Simulation summary

formula, space group, method, result
Bi2O10Se3, "C2/c, no. 15", DFT-HSE06, calculated direct band gap 5.20 eV; density ρ 5.78 g/cc; decomposition energy (negative if stable) -22 meV per atom
yttrium(III) chloride, "C2/m, no. 12", DFT-HSE06, calculated direct band gap 6.02 eV